Computed values

Formula, Space group, Case, measured, Functional, Remark, Result
Al3Ta (tantalum trialuminide), "I4/mmm, tetragonal", "(1 0 3) slab, outer planes as cut: Al/Al/Al/Ta at depths of 0.0/0.6/1.1/1.7 Å, axes: 3.8 × 3.8 × 8.6 Å", "Al3Ta (phase not stated): work function = 3 eV (1500 K, approximate)", optB88-vdW//rev-vdW-DF2, not checked against measurements, work function φ 4.03 eV
TiN (titanium(III) nitride), "Fm-3m, cubic", "(2 2 1) slab, unreconstructed, vicinal to N-ended (111), lowest-energy edge termination in PBEsol at midway chemical potentials, whose least coordinated atom is N with 3 neighbours, with 0.67 fewer N atoms per period than the crystal and its terraces would have", TiN (Fm-3m): work function = 3.74 eV, r²SCAN+rVV10 on rescaled PBEsol geometries, not checked against measurements, work function φ 4.89 eV
1 ML pseudomorphic Mo/Ta(110), -, -, -, r²SCAN+rVV10, the added element's arrangement is assumed, work function φ 4.53 eV
Rh, Fm-3m, "(335) surface, unreconstructed, vicinal to (111)", Rh (Fm-3m): work function = 4.76 eV, GGA-PBEsol, not checked against measurements, work function φ 5.05 eV
Ru(0001) under 3% of biaxial compression, -, -, -, GGA-PBEsol, -, work function φ 5.30 eV
ScSi (scandium monosilicide), "Cmcm, orthorhombic", "(1 3 1) slab, outer planes as cut: Sc/Si/Si/Sc at depths of 0.0/0.3/0.4/0.7 Å, axes: 4.0 × 9.9 × 3.7 Å", -, rev-vdW-DF2, not checked against measurements, work function φ 3.75 eV
Cu (copper), "Fm-3m, cubic", "(111) cleavage through a layer of substitutional Ru on Cu sites, 4.52 Ru per nm² or 1 per 4 primitive cells of the plane, neutral cell, cut between atomic planes 2.06 Å apart, with Ru on the relaxed surface after cleaving", -, r2SCAN meta-GGA, -, work function φ (of the face with Ru) 4.95 eV
IrAl, Pm-3m, "(210) surface, outer planes as cut: Ir/Al/Ir/Al at depths of 0.0/0.7/1.3/2.0 Å", -, rev-vdW-DF2, not checked against measurements, work function φ 4.84 eV
WSi2 (tungsten silicide), -, "(1 1 -1) facet, C11b structure, unreconstructed, vicinal to (110), lowest-energy edge termination in PBEsol at midway chemical potentials, whose least coordinated atom is Si with 5 neighbours, with 1 more Si atom per period than the crystal and its terraces would have", -, LDA on rescaled PBEsol geometries, not checked against measurements, work function φ 4.57 eV
W, Im-3m, "(4 3 -1) surface, unreconstructed, vicinal to (110)", -, LDA on rescaled PBEsol geometries, not checked against measurements, work function φ 4.82 eV
Pd2Si (dipalladium silicide), "P-62m, hexagonal", "(0001) slab, outer planes as cut: Pd3Si2/Pd3Si/Pd3Si2/Pd3Si at depths of 0.0/1.7/3.5/5.2 Å", Pd2Si (P-62m): work function = 5.1 eV, RPBE//rev-vdW-DF2, not checked against measurements, work function φ 4.27 eV
MoSi2 (moly disilicide), -, "(1 1 0) slab, C11b structure, unreconstructed", -, RPBE on rescaled PBEsol geometries, not checked against measurements, work function φ 4.02 eV
Ni-doped Ir(111) with 0.25 ML Ni substituted in the surface layer, -, -, -, GGA-PBEsol, the added element's arrangement is assumed, work function φ 5.50 eV
Zn-doped Co(0001) with 0.25 ML Zn substituted in the surface layer, -, -, -, RPBE, the added element's arrangement is assumed, work function φ 4.58 eV
CoSi2 (cobalt disilicide), "Fm-3m, cubic", "(1 1 1) slab, outer planes as cut: Co/Si/Si/Co at depths of 0.0/0.8/2.3/3.1 Å", CoSi2 (Fm-3m): work function = 4.55 eV (polycrystal), rev-vdW-DF2, not checked against measurements, work function φ 4.48 eV
Re(0001), -, -, -, RPBE, -, work function φ 4.80 eV
Ni2Si (dinickel silicide), "Pnma, orthorhombic", "(1 1 1) slab, outer planes as cut: Si/Ni/Ni/Ni at depths of 0.0/0.6/0.7/0.9 Å, axes: 5.0 × 3.7 × 7.0 Å", Ni2Si (Pnma): work function = 4.94 eV, rev-vdW-DF2, not checked against measurements, work function φ 5.06 eV
CuAl2 (copper dialuminide), "I4/mcm, tetragonal", "(2 1 1) slab, outer planes as cut: Al/Al/Al/Cu at depths of 0.0/0.1/0.4/0.7 Å, axes: 6.0 × 6.0 × 4.9 Å", -, r²SCAN+rVV10//rev-vdW-DF2, not checked against measurements, work function φ 4.40 eV
NiSi (nickel monosilicide), "Pnma, orthorhombic", "(1 1 1) slab, outer planes as cut: Ni/Si/Ni/Ni at depths of 0.0/0.2/1.0/1.2 Å, axes: 5.2 × 3.4 × 5.6 Å", NiSi (Pnma): work function = 4.7 eV, rev-vdW-DF2, not checked against measurements; the surface reconstructs far from this termination, work function φ 4.93 eV
RhSi (rhodium monosilicide), "Pnma, orthorhombic", "(1 0 1) slab, outer planes as cut: Rh2/Si/Si/Si at depths of 0.0/0.2/0.7/1.8 Å, axes: 5.6 × 3.1 × 6.4 Å", -, rev-vdW-DF2, not checked against measurements, work function φ 4.78 eV
Nb (columbium), "Im-3m, cubic", "(6 5 -1) facet, unreconstructed, vicinal to (110)", -, LDA on rescaled PBEsol geometries, not checked against measurements, work function φ 4.55 eV
NiAl (nickel monoaluminide), "Pm-3m, cubic", "(4 3 -1) facet, unreconstructed, vicinal to (110)", -, RPBE on rescaled PBEsol geometries, not checked against measurements, work function φ 4.49 eV
TiSi (titanium monosilicide), "Pnma, orthorhombic", "(1 1 1) slab, outer planes as cut: Ti/Si/Ti/Ti at depths of 0.0/0.1/0.4/0.7 Å, axes: 6.5 × 3.6 × 5.0 Å", -, optB88-vdW//rev-vdW-DF2, not checked against measurements, work function φ 4.12 eV
Ti5Si3 (pentatitanium trisilicide), "P63/mcm, hexagonal", "(10-10) slab, outer planes as cut: Ti2/Ti2Si2/Ti2/Ti2 at depths of 0.0/1.6/3.2/3.8 Å", Ti5Si3 (P63/mcm): work function = 3.71 eV, r²SCAN+rVV10//rev-vdW-DF2, not checked against measurements, work function φ 4.03 eV